- KNaLaNbO5 (space group P4/nmm), Ge_Nb defect, substituted fraction x = 1/4: r2SCAN+D3(BJ)-ATM net spin moment of the cell 1 μB, largest spin moment on one atom 0.222 μB
- MgLu2Ge2 (space group P4/mbm), (100) facet, 7.1 Å thick film: HSE (remark: doubtful) density of states within about 0.2 eV of the Fermi level 0.258 states/eV per atom
- monoclinic Ba2TiO4, Rb_Ba defect (6-fold site), substituted fraction x = 1/8: HSE computed widest gap near the Fermi level 3.302 eV, computed gap between filled and empty levels 2.235 eV, net spin moment of the cell 1 μB, largest spin moment on one atom 0.502 μB
- SrCaHgAs2 (space group Cmc2_1), (110) facet, 12.7 Å thick film: HSE ionization energy 3.39 eV
- BaRh2GeP (space group I4mm), (100) surface, 8.0 Å film: HSE (remark: doubtful: it includes the strain energy of another functional's geometry) surface energy 1.17 J/m²
- ordered Cd0.75Hg0.25Se0.25Te0.75 (space group P3m1), As_Te defect (next to 4 Cd), substituted fraction x = 1/12: HSE computed widest gap near the Fermi level 0.654 eV, computed gap between filled and empty levels 0.000 eV
- ordered In0.25Ga0.25Al0.5N (space group Pm), V_Al[0] defect (site 3 of 4), 32-atom supercell: RS-DDH (remark: doubtful: the cell, or its vacuum, may be too small for this result) computed widest gap near the Fermi level 1.802 eV, computed gap between filled and empty levels 1.802 eV, net spin moment of the cell 1 μB, largest spin moment on one atom 0.612 μB
- ordered InTe0.5S0.5 (space group Pmn2_1): rMS-RPBEl (remark: doubtful: it includes the strain energy of another functional's geometry) formation energy -0.30 eV per atom
- Rb2Mg3GeP4 (space group C222): r²SCAN lattice constant a 5.989 Å, lattice constant b 14.33 Å, lattice constant c 5.993 Å
- Ag6InGa8 (space group R-3): r²SCAN lattice constant a 7.701 Å, lattice constant c 16.05 Å
- Zr6SiSb2 (space group P-62m), (10-10) facet, 19.5 Å thick film: vdW-DF2 work function 3.39 eV
- InGaB4As6 (space group Cm): r²SCAN volume 17.0 Å³ per atom
- Hf3MnN (space group Cmcm), V_N[0] defect, 30-atom supercell: HSE density of states within about 0.4 eV of the Fermi level 0.513 states/eV per atom
- MnGa2S2Se2 (space group P1), Se_S[0] defect (site 1 of 2), 35 atoms per supercell, pure elements as reference: r²SCAN formation energy 0.28 eV
- Zr4PdAg (space group P4/mmm): EAM (force field) lowest optical phonon at the zone centre (negative if imaginary) 79.21 cm⁻¹
- InGa2P2Sb (space group Cm), (010) facet, 4.1 Å thick film: HSE electron affinity 3.38 eV
- ZrNbGa (space group P4/nmm), (100) facet, 5.7 Å thick film: GGA-PBEsol surface energy 2.35 J/m²
- Ca2Au3Bi (space group P6/mmm), Sc_Ca defect (next to 12 Au and 2 Ca), substituted fraction x = 1/12: LDA (remark: doubtful) density of states within about 0.4 eV of the Fermi level 0.348 states/eV per atom
- Zr8NO3 (space group C2/m), neutral O vacancy (site 1 of 2), 36-atom cell: HSE density of states within about 0.4 eV of the Fermi level 0.335 states/eV per atom
- anorpiment (As2S3), Sb_As defect (site 1 of 4), substituted fraction x = 1/16: rVV10 substitution energy -0.24 eV
- NbVO5 (space group Pnma): r2SCANh computed widest gap near the Fermi level 3.083 eV, computed gap between filled and empty levels 3.083 eV
- Cs2CeCl6 (space group P-3m1): OFR2 formation energy -2.22 eV per atom; vs expt.: Cs2CeCl6 (phase not stated): formation enthalpy = -1974.1 kJ/mol (298 K)
- Ta2NiSi2 (space group C2/m), (001) surface, 8.0 Å film: GGA-PBEsol density of states within about 0.2 eV of the Fermi level 0.529 states/eV per atom
- Li2ZrO3 (space group Cmmm), (100) facet, 6.3 Å thick film: PET-MAD-S 1.6+D3(BJ) (machine-learned potential) surface energy 1.44 J/m²
- HoNiBi (space group F-43m), (110) surface, 4.5 Å film: GGA-PBEsol largest spin moment on one atom 3.570 μB
- Sc6As2S (space group C2/m), (010) surface, 5.6 Å film: HSE density of states within about 0.2 eV of the Fermi level 0.714 states/eV per atom
- AgBi2O3F (space group P2_1/m): GGA-PBEsol electron effective mass 0.89 electron masses
- Fr2Na3Br5 (space group C2/m), (010) facet, 7.0 Å thick film: r²SCAN electron affinity 1.64 eV
- CsVCl6 (space group F-43m), (110) facet, 14.2 Å thick film: HSE mean distance to the nearest neighbour 2.409 Å, distance between the film's outermost nuclei 14.31 Å, shortest distance between two atoms 2.204 Å
- In2GeSiO7 (space group Cm), V_Si[0] defect, 44-atom supercell: RS-DDH computed widest gap near the Fermi level 3.502 eV, computed gap between filled and empty levels 3.502 eV, net spin moment of the cell 2 μB, largest spin moment on one atom 0.789 μB
- β-Ga2Se3 (space group Cc), Sc substituting for Ga (site 2 of 2), 1 in 20: HSE lattice constant a 6.769 Å, lattice constant b 11.92 Å, lattice constant c 6.718 Å, mean distance from the doped site to its 4 nearest neighbours 2.572 Å, change in volume per atom 1.293 %
- Y2IrIn (space group P4/mmm), Hg substituting for In, 1 in 8: MS0 (remark: doubtful: it includes the strain energy of another functional's geometry) substitution energy -0.16 eV